Within r2SCAN, Be3ScN3 (space group P63/mmc) is found to have a mass per unit volume of 3.33 g/cm^3, an energy above the lowest-energy combination of other phases of 87 meV atom⁻¹ and an E_coh of 5.66 eV atom⁻¹.